{"formula": "hcp Cd", "sg": "P6₃/mmc, hexagonal", "xc": "r²SCAN+rVV10", "orientation-averaged shear modulus G [GPa]": 26.4, "Young's modulus of a randomly oriented polycrystal [GPa]": 68.3, "Poisson's ratio (polycrystalline average)": 0.292, "elastic constant C11 [GPa]": 136, "elastic constant C12 [GPa]": 50.8, "elastic constant C13 [GPa]": 37.4, "expt.": "shear modulus = 24.5 GPa (hcp (Mg type)), Young's modulus = 55.2 GPa (hexagonal), Poisson's ratio = 0.29 (hcp), C11 = 121 GPa (hexagonal, single crystal, 293 K, ultrasonic), C12 = 41 GPa (hcp (Mg type), single crystal), C13 = 40.5 GPa (single crystal, 298 K, adiabatic)"}